{"formula": "ε-indium(II) selenide", "sg": "#187", "case": "Au-on-Se substitution (site 1 of 2), 1/16 substitution", "xc": "r²SCAN+D3(BJ)", "lattice constant a [Å]": 4.028, "lattice constant c [Å]": 16.50, "mean distance from the doped site to its 3 nearest neighbours [Å]": 2.712, "change in volume per atom [%]": -1.977}
{"formula": "ordered Ge₀.₃₁₂₅Si₀.₆₈₇₅", "sg": "#8", "case": "neutral Ge vacancy defect (site 4 of 5), periodic cell with 32 atoms", "xc": "AM05", "computed gap between filled and empty levels [eV]": 0.000}
{"formula": "Zn₈Ag₃La₃", "sg": "#12", "case": "Ba-on-La substitution (site 1 of 2), 1/6 substitution", "xc": "HSE", "density of states within about 0.4 eV of the Fermi level [states/eV per atom]": 0.431}
{"formula": "CdSiN₂", "sg": "#122", "case": "(110) face, 13.5 Å thick film", "xc": "HSE", "electron affinity [eV]": 3.52}
{"formula": "Cr₂La₂CSi₂", "sg": "#139", "case": "(100) face, 4.0 Å thick film", "xc": "SevenNet-0 (machine-learned potential)", "surface energy [J/m2]": 1.05}
{"formula": "Zn₃Cd₃SSe₅", "sg": "#156", "case": "neutral Cd vacancy defect (site 3 of 3), vs. pure elements, 36 atoms/cell", "xc": "r²SCAN", "defect formation energy [eV]": 3.44}
{"formula": "MgAl2O4 spinel", "sg": "Fd-3m", "case": "Lu substituting for Mg, 1 in 8", "xc": "r²SCAN", "lattice constant a [Å]": 8.158, "mean distance from the doped site to its 4 nearest neighbours [Å]": 2.051, "change in volume per atom [%]": 2.747}
{"formula": "RuAsTe", "sg": "#14", "case": "(001) face, 14.7 Å thick film", "xc": "HSE", "remark": "doubtful: it includes the strain energy of another functional's geometry", "surface energy [J/m2]": 1.22}
{"formula": "GeSbTe₃", "sg": "#11", "case": "2D slab, layer number N = 1", "xc": "HSE", "density of states within about 0.2 eV of the Fermi level [states/eV per atom]": 0.416}
{"formula": "Co₃FeGe", "sg": "#63", "case": "(001) face, 7.9 Å thick film", "xc": "GGA-PBEsol", "net moment [μB/atom]": 1.32}
{"formula": "CrAl12", "case": "(001) film, about 8 Å thick, with Ga for the outermost Al", "xc": "rMS-RPBEl", "spin polarisation near the Fermi level [%]": -5.55}
{"formula": "Ga₃Al₅P₄As₄", "sg": "#8", "xc": "HSEsol", "remark": "doubtful: it includes the strain energy of another functional's geometry", "energy of mixing from Ga2PAs and Al2PAs in the P21/m structure [meV/atom]": -7.677}
{"formula": "Ga₂Ir₄ScMg", "sg": "#123", "case": "neutral Mg vacancy defect, periodic cell with 32 atoms", "xc": "r²SCAN", "density of states within about 0.4 eV of the Fermi level [states/eV per atom]": 0.297}
{"formula": "SnSc₃O", "sg": "#221", "case": "H-on-O substitution, 1/8 substitution", "xc": "HSE", "substitution energy [eV]": 4.20}
{"formula": "MoNb₂", "sg": "#139", "xc": "HSE12", "density of states within about 0.2 eV of the Fermi level [states/eV per atom]": 0.671, "mean Fermi velocity [10⁵ m/s]": 6.554}
{"formula": "TlKCl₂", "sg": "#166", "case": "neutral K vacancy defect, vs. pure elements, 28 atoms/cell", "xc": "r²SCAN+rVV10", "defect formation energy [eV]": 4.99}
{"formula": "CdBr₂ (cadmium(II) bromide)", "case": "Tl-on-Cd substitution in a sheet, 1/12 substitution", "xc": "DFT-LDA", "remark": "doubtful: it includes the strain energy of another functional's geometry", "substitution energy [eV]": 1.33}
{"formula": "La2ScRh4P3", "sg": "P-4m2", "xc": "r²SCAN", "density of states within about 0.4 eV of the Fermi level [states/eV per atom]": 0.549}
{"formula": "SrCoRuGe2", "sg": "I-4m2", "xc": "BEEF-vdW", "density of states within about 0.4 eV of the Fermi level [states/eV per atom]": 0.530}
{"formula": "NbNi2", "sg": "I4/mmm", "case": "(001) surface, 15.6 Å film", "xc": "HSE", "density of states within about 0.2 eV of the Fermi level [states/eV per atom]": 0.369}
{"formula": "antiperovskite Ca3SnO", "sg": "Pm-3m", "case": "Cl substituting for O, 1 in 7", "xc": "SCAN+rVV10", "computed gap between filled and empty levels [eV]": 0.000}
{"formula": "AgNbZr₂", "sg": "#123", "case": "(110) face, 7.2 Å thick film", "xc": "r²SCAN", "work function [eV]": 4.11}
{"formula": "CuTa", "sg": "#129", "case": "(001) face, 15.1 Å thick film", "xc": "r²SCAN+SOC", "remark": "doubtful: it includes the strain energy of another functional's geometry", "surface energy [J/m2]": 3.38}
{"formula": "Ca₅SrS₆", "sg": "#12", "case": "As-on-S substitution (site 2 of 2), 1/24 substitution", "xc": "GGA-PBEsol", "net spin moment of the cell [μB]": 1}
{"formula": "MoNbS₂Se₂", "sg": "#8", "case": "2D slab, layer number N = 1", "xc": "HSE06+D3(BJ)", "computed band gap [eV]": 0.00}
{"formula": "LaAcS₄", "sg": "#8", "xc": "GGA-PBEsol", "mean electron mass [m_e]": 0.53}
{"formula": "orthorhombic magnesium silicon nitride", "case": "Se-on-N substitution (site 2 of 2), x_Se = 6.25%", "xc": "r²SCAN+D4", "net spin moment of the cell [μB]": 1, "largest spin moment on one atom [μB]": 0.129}
{"formula": "Ga3BN2P2", "sg": "P3m1", "xc": "r²SCAN", "computed band gap [eV]": 0.00}
{"formula": "Al₂Au₂U", "sg": "#67", "case": "(110) face, 4.3 Å thick film", "xc": "MS0", "remark": "not the ground state", "net moment [μB/atom]": 0.69}
{"formula": "CuGe₂P₃", "sg": "#44", "case": "neutral Cu vacancy defect, vs. pure elements, 30 atoms/cell", "xc": "DFT-LDA", "remark": "doubtful: it includes the strain energy of another functional's geometry", "defect formation energy [eV]": 1.44}
{"formula": "MnTaTi", "sg": "#107", "xc": "GGA-PBEsol", "computed band gap [eV]": 0.00}
{"formula": "Mo₃TiSTe₇", "sg": "#6", "case": "neutral Te vacancy defect (site 7 of 7), vs. pure elements, 24 atoms/cell", "xc": "rVV10", "defect formation energy [eV]": 2.67}